Computed values

With PBE+U, we obtain for MnSnF4 (C2/c) a cell volume per atom of 17.9 Å3/atom.

Calculations on Zn4GeSiO8 (I-4) with SevenNet-0 (machine-learned potential) (remark: without LO-TO splitting) yield a highest optical phonon frequency at Γ of 855 cm^-1.